At the a hydrogen-like model (on r2SCAN's band mass) level, the Ag interstitial (Agᵢ) in SnTaO₃ (space group C2, no. 5) (remark: a hydrogen-like estimate) shows a donor level below the CBM (HSE06) of 0.00 eV and a HSE06-calculated depth ΔE of the deepest defect level from the closer of Ec and Ev of 0.01 eV.
According to a hydrogen-like model (on r2SCAN+rVV10's band mass), the H interstitial (Hᵢ) in wurtzite-stannite Ag₂HgSnS₄ (remark: a hydrogen-like estimate) has a donor level below the CBM (HSE06) of 0.01 eV and a HSE06-calculated depth ΔE of the deepest defect level from the closer of Ec and Ev of 0.01 eV.
According to the study of a defect in HSE06 (with r2SCAN+rVV10's lattice and size correction), La on Sb's site in Bi3SbTe6 (space group P21/m) has a donor level below the CBM (HSE06) of 0.74 eV and a HSE06-calculated depth ΔE of the deepest defect level from the closer of Ec and Ev of 0.22 eV.
According to the study of a defect in HSE06 (with r2SCAN+rVV10's lattice and size correction), a Ga-for-Cd substitution (GaCd) in Mg₃CdTe₄ (space group P4̄m2, no. 115) has a donor level below the CBM (HSE06) of 0.64 eV, an acceptor transition level of the defect above the valence band maximum (HSE06) of 2.36 eV and a HSE06-calculated depth ΔE of the deepest defect level from the closer of Ec and Ev of 0.64 eV.
At the the study of a defect in HSE06 (with r2SCAN's lattice and size correction) level, a vanadium-for-Sn substitution in Ba₄Sn₃O₁₀ (space group Cmce, no. 64) shows a donor level below the CBM (HSE06) of 2.30 eV, an acceptor transition level of the defect above the valence band maximum (HSE06) of 3.62 eV and a HSE06-calculated depth ΔE of the deepest defect level from the closer of Ec and Ev of 2.30 eV.
At the a hydrogen-like model (on r2SCAN's band mass) level, a W-for-Ba substitution (WBa) in orthorhombic barium indate (remark: a hydrogen-like estimate) shows a donor level below the CBM (HSE06) of 0.02 eV.
At the the study of a defect in HSE06 (with r2SCAN's lattice and size correction) level, a Br-for-O substitution (BrO) in CaTiGeO₅ (space group C2/c, no. 15) shows a donor level below the CBM (HSE06) of 0.46 eV, an acceptor transition level of the defect above the valence band maximum (HSE06) of 4.21 eV and a HSE06-calculated depth ΔE of the deepest defect level from the closer of Ec and Ev of 0.46 eV.
According to the study of a defect in HSE06 (with r2SCAN's lattice and size correction), Zr on Ho's site in Ba3Ho2O6 (space group I4/mmm) (remark: 4f levels left out) has a donor level below the CBM (HSE06) of 0.50 eV, an acceptor transition level of the defect above the valence band maximum (HSE06) of 3.99 eV and a HSE06-calculated depth ΔE of the deepest defect level from the closer of Ec and Ev of 0.50 eV.
At the the study of a defect in HSE06 (with r2SCAN's lattice and size correction) level, the Mg interstitial (Mgᵢ) in aluminum monoxycarbide (space group R3̄m, no. 166) shows a donor level below the CBM (HSE06) of 0.48 eV and a HSE06-calculated depth ΔE of the deepest defect level from the closer of Ec and Ev of 0.73 eV.
At the the study of a defect in HSE06 (with r2SCAN's lattice and size correction) level, an In-for-Sr substitution (InSr) in α-SrGe(PO₄)₂ shows a donor level below the CBM (HSE06) of 3.51 eV, an acceptor transition level of the defect above the valence band maximum (HSE06) of 3.44 eV and a HSE06-calculated depth ΔE of the deepest defect level from the closer of Ec and Ev of 3.12 eV.
According to the study of a defect in HSE06 (with r2SCAN's lattice and size correction), Ga on Sn's site in DySnSbO6 (space group P312) (remark: 4f levels left out) has a donor level below the CBM (HSE06) of 4.15 eV, an acceptor transition level of the defect above the valence band maximum (HSE06) of 1.05 eV and a HSE06-calculated depth ΔE of the deepest defect level from the closer of Ec and Ev of 1.05 eV.
According to the study of a defect in HSE06 (with r2SCAN+rVV10's lattice and size correction), an In-for-Na substitution (InNa) in CsNa₂AuS₂ (space group Pnnm, no. 58) has a donor level below the CBM (HSE06) of 1.75 eV, an acceptor transition level of the defect above the valence band maximum (HSE06) of 2.98 eV and a HSE06-calculated depth ΔE of the deepest defect level from the closer of Ec and Ev of 1.43 eV.
At the the study of a defect in HSE06 (with r2SCAN+rVV10's lattice and size correction) level, a Te antisite on the Al site (TeAl) in Cu₂GaAlTe₄ (space group I4̄, no. 82) shows a donor level below the CBM (HSE06) of 1.18 eV, an acceptor transition level of the defect above the valence band maximum (HSE06) of 0.76 eV and a HSE06-calculated depth ΔE of the deepest defect level from the closer of Ec and Ev of 0.76 eV.
At the the study of a defect in HSE06 (with r2SCAN's lattice and size correction) level, a Mg-for-Si substitution (MgSi) in 24R-silicon carbide shows a donor level below the CBM (HSE06) of 2.40 eV, an acceptor transition level of the defect above the valence band maximum (HSE06) of 0.80 eV and a HSE06-calculated depth ΔE of the deepest defect level from the closer of Ec and Ev of 1.26 eV.
At the the study of a defect in HSE06 (with r2SCAN+rVV10's lattice and size correction) level, a Zr-for-Sb substitution (ZrSb) in ScSb₃Te₆ (space group R3̄m, no. 166) shows a donor level below the CBM (HSE06) of 0.04 eV and a HSE06-calculated depth ΔE of the deepest defect level from the closer of Ec and Ev of 0.04 eV.
According to the study of a defect in HSE06 (with r2SCAN's lattice and size correction), the Fe interstitial (Feᵢ) in InAl₂P₃ (space group Cc, no. 9) has a donor level below the CBM (HSE06) of 0.30 eV and a HSE06-calculated depth ΔE of the deepest defect level from the closer of Ec and Ev of 0.69 eV.
At the the study of a defect in HSE06 (with r2SCAN's lattice and size correction) level, a Ga-for-Ge substitution (GaGe) in Sc₂GeO₅ (space group C2/c, no. 15) shows a donor level below the CBM (HSE06) of 5.36 eV, an acceptor transition level of the defect above the valence band maximum (HSE06) of 1.01 eV and a HSE06-calculated depth ΔE of the deepest defect level from the closer of Ec and Ev of 1.01 eV.
According to the study of a defect in HSE06 (with r2SCAN+rVV10's lattice and size correction), a vanadium-for-Mg substitution in MgBeTe₂ (space group I4̄2d, no. 122) has a donor level below the CBM (HSE06) of 2.24 eV, an acceptor transition level of the defect above the valence band maximum (HSE06) of 2.50 eV and a HSE06-calculated depth ΔE of the deepest defect level from the closer of Ec and Ev of 0.61 eV.
According to a hydrogen-like model (on r2SCAN's band mass), a Si-for-Cd substitution (SiCd) in CdIn₂SnAs₄ (space group I4̄2m, no. 121) (remark: a hydrogen-like estimate) has a donor level below the CBM (HSE06) of 0.00 eV and a HSE06-calculated depth ΔE of the deepest defect level from the closer of Ec and Ev of 0.01 eV.
According to the study of a defect in HSE06 (with r2SCAN+rVV10's lattice and size correction), the Cu interstitial (Cuᵢ) in palladium selenite (space group C2/m, no. 12) has a donor level below the CBM (HSE06) of 0.66 eV and a HSE06-calculated depth ΔE of the deepest defect level from the closer of Ec and Ev of 0.66 eV.
At the the study of a defect in HSE06 (with r2SCAN's lattice and size correction) level, a Ta-for-Dy substitution (TaDy) in dysprosia (space group Ia3̄, no. 206) (remark: 4f levels left out) shows a donor level below the CBM (HSE06) of 0.85 eV, an acceptor transition level of the defect above the valence band maximum (HSE06) of 5.11 eV and a HSE06-calculated depth ΔE of the deepest defect level from the closer of Ec and Ev of 0.92 eV.
At the the study of a defect in HSE06 (with r2SCAN's lattice and size correction) level, a Zn-for-Na substitution (Zn_Na) in Na₃ErV₂O₈ (space group P2₁/c, no. 14) (remark: 4f levels left out) shows a donor level below the CBM (HSE06) of 1.31 eV, an acceptor transition level of the defect above the valence band maximum (HSE06) of 4.09 eV and a HSE06-calculated depth ΔE of the deepest defect level from the closer of Ec and Ev of 1.31 eV.
At the the study of a defect in HSE06 (with r2SCAN's lattice and size correction) level, Sn on As's site in Sm2As4O9 (space group P-1) (remark: 4f levels left out) shows a donor level below the CBM (HSE06) of 2.78 eV, an acceptor transition level of the defect above the valence band maximum (HSE06) of 1.71 eV and a HSE06-calculated depth ΔE of the deepest defect level from the closer of Ec and Ev of 1.71 eV.
According to the study of a defect in HSE06 (with r2SCAN's lattice and size correction), interstitial Li in Sc4Ti3O12 (space group P-1) has a donor level below the CBM (HSE06) of 0.91 eV and a HSE06-calculated depth ΔE of the deepest defect level from the closer of Ec and Ev of 0.91 eV.
At the the study of a defect in HSE06 (with r2SCAN's lattice and size correction) level, a Ni-for-Sb substitution (NiSb) in LaMo₂SbO₉ (space group C2/c, no. 15) shows a donor level below the CBM (HSE06) of 4.07 eV, an acceptor transition level of the defect above the valence band maximum (HSE06) of 0.91 eV and a HSE06-calculated depth ΔE of the deepest defect level from the closer of Ec and Ev of 0.91 eV.
According to the study of a defect in HSE06 (with r2SCAN's lattice and size correction), a N-for-Al substitution (NAl) in luzonite Ga₃AlAs₄ has a donor level below the CBM (HSE06) of 1.22 eV, an acceptor transition level of the defect above the valence band maximum (HSE06) of 1.14 eV and a HSE06-calculated depth ΔE of the deepest defect level from the closer of Ec and Ev of 0.52 eV.
At the the study of a defect in HSE06 (with r2SCAN's lattice and size correction) level, As on Ge's site in Ca2Ge7O16 (space group P-4b2) shows a donor level below the CBM (HSE06) of 1.18 eV, an acceptor transition level of the defect above the valence band maximum (HSE06) of 3.92 eV and a HSE06-calculated depth ΔE of the deepest defect level from the closer of Ec and Ev of 1.18 eV.
At the the study of a defect in HSE06 (on r2SCAN+rVV10's structures) level, a Te-for-I substitution (TeI) in Cs₃Bi₂I₆Br₃ (space group P3̄m1, no. 164) shows a donor level below the CBM (HSE06) of 1.29 eV, an acceptor transition level of the defect above the valence band maximum (HSE06) of 1.24 eV and a HSE06-calculated depth ΔE of the deepest defect level from the closer of Ec and Ev of 1.24 eV.
At the the study of a defect in HSE06 (with r2SCAN's lattice and size correction) level, an Os-for-Cd substitution (OsCd) in CdGa₄P₄S (space group R3m, no. 160) shows a donor level below the CBM (HSE06) of 1.47 eV, an acceptor transition level of the defect above the valence band maximum (HSE06) of 1.52 eV and a HSE06-calculated depth ΔE of the deepest defect level from the closer of Ec and Ev of 0.86 eV.
According to the study of a defect in HSE06 (with r2SCAN+rVV10's lattice and size correction), a Sb-for-Sr substitution (SbSr) in Sr₂SBr₂ (space group P3̄m1, no. 164) has a donor level below the CBM (HSE06) of 1.62 eV, an acceptor transition level of the defect above the valence band maximum (HSE06) of 3.09 eV and a HSE06-calculated depth ΔE of the deepest defect level from the closer of Ec and Ev of 1.62 eV.
According to the study of a defect in HSE06 (with r2SCAN+rVV10's lattice and size correction), a Ti-for-Bi substitution (TiBi) in bismuth disulfide (space group C2/m, no. 12) has a donor level below the CBM (HSE06) of 1.05 eV, an acceptor transition level of the defect above the valence band maximum (HSE06) of 1.26 eV and a HSE06-calculated depth ΔE of the deepest defect level from the closer of Ec and Ev of 0.67 eV.
At the a hydrogen-like model (on r2SCAN's band mass) level, the H interstitial (Hᵢ) in Cd₂OSe (space group I4̄2d, no. 122) (remark: a hydrogen-like estimate) shows a donor level below the CBM (HSE06) of 0.01 eV and a HSE06-calculated depth ΔE of the deepest defect level from the closer of Ec and Ev of 0.01 eV.